Computed values

DFT-r2SCAN run on YPd3Se4 in Pm-3n, neutral Pd vacancy, 32-atom cell finished: calculated energy separation between the highest filled and lowest empty states = 0.000 eV
DFT-PBEsol run on orthorhombic Cd4SSe2Te in Amm2, no. 38 finished: calculated energy separation between the highest filled and lowest empty states = 0.127 eV
DD-r2SCANH run on monoclinic Li2Ti3O7 in P21/m, no. 11, tantalum substitutional on titanium (TaTi) (site 3 of 3), sublattice concentration 1/12 finished: calculated energy separation between the highest filled and lowest empty states = 0.000 eV
optB86b-vdW run on monoclinic Pb4Sn4S7Se in Pm, no. 6, gallium substitutional on tin (GaSn) (site 1 of 4), sublattice concentration 1/8 finished: calculated energy separation between the highest filled and lowest empty states = 0.000 eV
DFT-PBEsol run on SrPt4As6 in C2/c, S substituting for As (site 1 of 3), 1 in 24 finished: calculated energy separation between the highest filled and lowest empty states = 0.000 eV
DFT-HSE06 run on triclinic ordered NbAs0.5P0.5 in P1, no. 1, neutral phosphorus on the niobium site (PNb) (site 1 of 4), 24-atom supercell finished: calculated energy separation between the highest filled and lowest empty states = 0.000 eV
DFT (LDA) run on monoclinic BeAs2 in C2/c, no. 15, lead substitutional on arsenic (PbAs) (site 2 of 5), sublattice concentration 1/16 finished: calculated energy separation between the highest filled and lowest empty states = 0.000 eV
DFT-r2SCAN run on Hg4SSe3 in Pmm2, neutral Hg vacancy (next to 1 S and 3 Se), 32-atom cell finished: calculated energy separation between the highest filled and lowest empty states = 0.000 eV
DFT-HSE06 run on monoclinic Ga7PAs6 in Cm, no. 8, neutral gallium monovacancy (VGa) (site 6 of 7), 42-atom supercell finished: calculated energy separation between the highest filled and lowest empty states = 0.000 eV
BLYP run on cubic BaSi2, arsenic substitutional on silicon (AsSi), sublattice concentration 1/16 finished: calculated energy separation between the highest filled and lowest empty states = 0.000 eV
DFT-HSE06 run on orthorhombic Hg4S2SeTe in Pmm2, no. 25, chlorine substitutional on selenium (ClSe), sublattice concentration 1/4 finished: calculated energy separation between the highest filled and lowest empty states = 0.000 eV
DFT-PBEsol run on rhombohedral BaAl in R-3m, no. 166 finished: calculated energy separation between the highest filled and lowest empty states = 0.000 eV